1. CeTh3S8 [I4/mmm]: r2SCAN main component V_zz of the EFG tensor at Ce -0.087 ×10²¹ V/m², η of the EFG at Ce 0.00, main component V_zz of the EFG tensor at S 1.31 ×10²¹ V/m², η of the EFG at S 0.12, S NQCC (absolute value) 2.19 MHz, highest pure quadrupole resonance frequency of sulfur 1.10 MHz
2. Y₂Cu₂Ag [Cmmm]: r2SCAN average atomic basin volume of yttrium from Bader analysis 16.5 Å³, average atomic basin volume of copper from Bader analysis 19.6 Å³, average atomic basin volume of silver from Bader analysis 29.5 Å³
3. SrRh₂Cu₃ [Cmcm]: r2SCAN formation energy -0.1 eV per atom
4. Tl₂PrPmSe₄ [P2/m]: r2SCAN+rVV10 minimum Pm–Se interatomic distance 2.95 Å, minimum Pr–Se interatomic distance 2.98 Å, minimum Tl–Se interatomic distance 3.29 Å